{"formula": "As3PdSr2", "sg": "#69", "xc": "r2SCAN+rVV10", "partial DOS of Sr 4d states at EF per eV and Sr atom": 0.26, "partial DOS of Pd 4d states at EF per eV and Pd atom": 0.29, "partial DOS of As 4s states at EF per eV and As atom": 0.025, "partial DOS of As 4p states at EF per eV and As atom": 0.48}
{"formula": "D022 tantalum trialuminide", "xc": "DFT-r2SCAN", "partial DOS of Ta 5d states at EF per eV and Ta atom": 0.51, "partial DOS of Al 3p states at EF per eV and Al atom": 0.026}
{"formula": "Ba3NiSr", "sg": "#221", "xc": "DFT-r2SCAN", "partial DOS of Ba 5d states at EF per eV and Ba atom": 0.70, "partial DOS of Sr 4d states at EF per eV and Sr atom": 0.84, "partial DOS of Ni 3d states at EF per eV and Ni atom": 0.13}
{"formula": "N3SbSc4", "sg": "#194", "xc": "DFT-r2SCAN", "partial DOS of Sc 3d states at EF per eV and Sc atom": 0.52, "partial DOS of Sb 5s states at EF per eV and Sb atom": 0.013, "partial DOS of Sb 5p states at EF per eV and Sb atom": 0.33, "partial DOS of N 2p states at EF per eV and N atom": 0.044}
{"formula": "Ag4SSe2", "sg": "#12", "xc": "DFT-r2SCAN", "partial DOS of Ag 4d states at EF per eV and Ag atom": 0.049, "partial DOS of Se 4p states at EF per eV and Se atom": 0.25, "partial DOS of S 3p states at EF per eV and S atom": 0.19}
{"formula": "Ru5ScZr4", "sg": "#123", "xc": "DFT-r2SCAN", "partial DOS of Sc 3d states at EF per eV and Sc atom": 0.21, "partial DOS of Zr 4d states at EF per eV and Zr atom": 0.20, "partial DOS of Ru 4d states at EF per eV and Ru atom": 0.18}
{"formula": "BNNiY", "sg": "#129", "xc": "DFT-r2SCAN", "partial DOS of Y 4d states at EF per eV and Y atom": 0.36, "partial DOS of Ni 3d states at EF per eV and Ni atom": 0.46, "partial DOS of B 2p states at EF per eV and B atom": 0.24, "partial DOS of N 2p states at EF per eV and N atom": 0.12}
{"formula": "La2P2Pt", "sg": "#194", "xc": "DFT-r2SCAN", "partial DOS of La 5d states at EF per eV and La atom": 0.34, "partial DOS of La 4f states at EF per eV and La atom": 0.026, "partial DOS of Pt 5d states at EF per eV and Pt atom": 0.12, "partial DOS of P 3p states at EF per eV and P atom": 0.085}
{"formula": "Ti6CSb2", "sg": "I4/mmm", "xc": "DFT-r2SCAN", "partial DOS of Ti 3d states at EF per eV and Ti atom": 0.85, "partial DOS of C 2p states at EF per eV and C atom": 0.097, "partial DOS of Sb 5s states at EF per eV and Sb atom": 0.009, "partial DOS of Sb 5p states at EF per eV and Sb atom": 0.069}
{"formula": "Ge2IrZr", "sg": "#71", "xc": "DFT-r2SCAN", "partial DOS of Zr 4d states at EF per eV and Zr atom": 0.58, "partial DOS of Ir 5d states at EF per eV and Ir atom": 0.24, "partial DOS of Ge 4s states at EF per eV and Ge atom": 0.021, "partial DOS of Ge 4p states at EF per eV and Ge atom": 0.15}
{"formula": "Sc4Se3Si", "sg": "#13", "xc": "DFT-r2SCAN", "partial DOS of Sc 3d states at EF per eV and Sc atom": 0.68, "partial DOS of Si 3p states at EF per eV and Si atom": 0.066, "partial DOS of Se 4p states at EF per eV and Se atom": 0.051}
{"formula": "Mn2Al5", "sg": "C2/m", "xc": "DFT-r2SCAN", "partial DOS of Mn 3d states at EF per eV and Mn atom": 0.65, "partial DOS of Al 3p states at EF per eV and Al atom": 0.18}
{"formula": "LaRhPtAl5", "sg": "Imm2", "xc": "DFT-r2SCAN", "partial DOS of La 5d states at EF per eV and La atom": 0.41, "partial DOS of La 4f states at EF per eV and La atom": 0.091, "partial DOS of Rh 4d states at EF per eV and Rh atom": 0.33, "partial DOS of Pt 5d states at EF per eV and Pt atom": 0.15, "partial DOS of Al 3p states at EF per eV and Al atom": 0.23}
{"formula": "BiGaZr6", "sg": "#200", "xc": "DFT-r2SCAN", "partial DOS of Zr 4d states at EF per eV and Zr atom": 1.00, "partial DOS of Ga 4s states at EF per eV and Ga atom": 0.022, "partial DOS of Ga 4p states at EF per eV and Ga atom": 0.21, "partial DOS of Bi 6s states at EF per eV and Bi atom": 0.026, "partial DOS of Bi 6p states at EF per eV and Bi atom": 0.26}
{"formula": "FeNb6V", "sg": "#139", "xc": "DFT-r2SCAN", "partial DOS of Nb 4d states at EF per eV and Nb atom": 0.71, "partial DOS of V 3d states at EF per eV and V atom": 0.97, "partial DOS of Fe 3d states at EF per eV and Fe atom": 0.62}
{"formula": "In2MgPt9", "sg": "#123", "xc": "DFT-r2SCAN", "partial DOS of Pt 5d states at EF per eV and Pt atom": 0.85, "partial DOS of In 5s states at EF per eV and In atom": 0.16, "partial DOS of In 5p states at EF per eV and In atom": 0.11}
{"formula": "Pd3Ga", "sg": "I4/mcm", "xc": "DFT-r2SCAN", "partial DOS of Pd 4d states at EF per eV and Pd atom": 0.43, "partial DOS of Ga 4s states at EF per eV and Ga atom": 0.14, "partial DOS of Ga 4p states at EF per eV and Ga atom": 0.25}
{"formula": "gadolinium tritelluride (GdTe3)", "sg": "#63", "xc": "r2SCAN+rVV10", "partial DOS of Gd 5d states at EF per eV and Gd atom": 0.034, "partial DOS of Gd 4f states at EF per eV and Gd atom": 0.018, "partial DOS of Te 5s states at EF per eV and Te atom": 0.016, "partial DOS of Te 5p states at EF per eV and Te atom": 0.22}
{"formula": "LaAu2As2", "sg": "I4/mmm", "xc": "DFT-r2SCAN", "partial DOS of La 5d states at EF per eV and La atom": 0.46, "partial DOS of La 4f states at EF per eV and La atom": 0.16, "partial DOS of Au 5d states at EF per eV and Au atom": 0.13, "partial DOS of As 4s states at EF per eV and As atom": 0.035, "partial DOS of As 4p states at EF per eV and As atom": 0.44}
{"formula": "NiO15V9", "sg": "#2", "xc": "r2SCAN+U", "partial DOS of Ni 3d states at EF per eV and Ni atom": 0.040, "partial DOS of V 3d states at EF per eV and V atom": 0.43, "partial DOS of O 2p states at EF per eV and O atom": 0.077}
{"formula": "NiPdS4", "sg": "C2/c", "xc": "r2SCAN+rVV10", "partial DOS of Ni 3d states at EF per eV and Ni atom": 0.17, "partial DOS of Pd 4d states at EF per eV and Pd atom": 0.023, "partial DOS of S 3p states at EF per eV and S atom": 0.044}
{"formula": "Ca2Pt2Zn3", "sg": "#12", "xc": "DFT-r2SCAN", "partial DOS of Ca 3d states at EF per eV and Ca atom": 0.42, "partial DOS of Pt 5d states at EF per eV and Pt atom": 0.18, "partial DOS of Zn 3d states at EF per eV and Zn atom": 0.009}
{"formula": "Cr5Rh6Zn", "sg": "Immm", "xc": "DFT-r2SCAN", "partial DOS of Cr 3d states at EF per eV and Cr atom": 0.92, "partial DOS of Rh 4d states at EF per eV and Rh atom": 0.70, "partial DOS of Zn 3d states at EF per eV and Zn atom": 0.025}
{"formula": "InSn2Y5", "sg": "#140", "xc": "DFT-r2SCAN", "partial DOS of Y 4d states at EF per eV and Y atom": 0.65, "partial DOS of In 5s states at EF per eV and In atom": 0.002, "partial DOS of In 5p states at EF per eV and In atom": 0.16, "partial DOS of Sn 5s states at EF per eV and Sn atom": 0.020, "partial DOS of Sn 5p states at EF per eV and Sn atom": 0.16}
{"formula": "CoScSn", "sg": "#189", "xc": "DFT-r2SCAN", "partial DOS of Sc 3d states at EF per eV and Sc atom": 0.37, "partial DOS of Co 3d states at EF per eV and Co atom": 0.53, "partial DOS of Sn 5s states at EF per eV and Sn atom": 0.008, "partial DOS of Sn 5p states at EF per eV and Sn atom": 0.18}
{"formula": "CrFe5Rh6", "sg": "#71", "xc": "DFT-r2SCAN", "partial DOS of Cr 3d states at EF per eV and Cr atom": 0.87, "partial DOS of Fe 3d states at EF per eV and Fe atom": 0.54, "partial DOS of Rh 4d states at EF per eV and Rh atom": 0.26}
{"formula": "InNi2Sc4Si4", "sg": "#12", "xc": "DFT-r2SCAN", "partial DOS of Sc 3d states at EF per eV and Sc atom": 0.41, "partial DOS of Ni 3d states at EF per eV and Ni atom": 0.39, "partial DOS of In 5s states at EF per eV and In atom": 0.016, "partial DOS of In 5p states at EF per eV and In atom": 0.10, "partial DOS of Si 3p states at EF per eV and Si atom": 0.17}
{"formula": "Ca2Pd3PtSn4", "sg": "#115", "xc": "DFT-r2SCAN", "partial DOS of Ca 3d states at EF per eV and Ca atom": 0.34, "partial DOS of Pd 4d states at EF per eV and Pd atom": 0.22, "partial DOS of Pt 5d states at EF per eV and Pt atom": 0.34, "partial DOS of Sn 5s states at EF per eV and Sn atom": 0.053, "partial DOS of Sn 5p states at EF per eV and Sn atom": 0.47}
{"formula": "AlIr2Mg4Si", "sg": "#187", "xc": "DFT-r2SCAN", "partial DOS of Ir 5d states at EF per eV and Ir atom": 0.40, "partial DOS of Al 3p states at EF per eV and Al atom": 0.73, "partial DOS of Si 3p states at EF per eV and Si atom": 0.50}
{"formula": "CaCuGe3", "sg": "#12", "xc": "DFT-r2SCAN", "partial DOS of Ca 3d states at EF per eV and Ca atom": 0.26, "partial DOS of Cu 3d states at EF per eV and Cu atom": 0.083, "partial DOS of Ge 4s states at EF per eV and Ge atom": 0.043, "partial DOS of Ge 4p states at EF per eV and Ge atom": 0.25}
{"formula": "Ba2In2Sn2As", "sg": "C2/m", "xc": "DFT-r2SCAN", "partial DOS of Ba 5d states at EF per eV and Ba atom": 0.15, "partial DOS of In 5s states at EF per eV and In atom": 0.071, "partial DOS of In 5p states at EF per eV and In atom": 0.19, "partial DOS of Sn 5s states at EF per eV and Sn atom": 0.019, "partial DOS of Sn 5p states at EF per eV and Sn atom": 0.27, "partial DOS of As 4s states at EF per eV and As atom": 0.004}
{"formula": "S3Se2Y6Zn", "sg": "#12", "xc": "DFT-r2SCAN", "partial DOS of Y 4d states at EF per eV and Y atom": 0.53, "partial DOS of Zn 3d states at EF per eV and Zn atom": 0.018, "partial DOS of Se 4p states at EF per eV and Se atom": 0.062, "partial DOS of S 3p states at EF per eV and S atom": 0.071}